| compound | system | functional | remark | solution energy of Lu taking up bixbyite Lu2O3 and giving off monoclinic HfO2 [eV per Lu] | Δ(E_vac,near − E_vac,far) on doping (faces near to and far from the dopants) [eV] |
|---|---|---|---|---|---|
| vacuum-separated HfO2 (100) slab containing 6 cation planes and constructed from the non-centrosymmetric orthorhombic structure (space group Pca2_1) | polar axis along c, 1×2 supercell, clean surfaces, 2 Lu substituting for Hf in the second cation layer, 1 O vacancy, both per 51 Å² supercell | r2SCAN on r2SCAN+rVV10 geometries | not checked against measurements | 0.488 | -0.42 |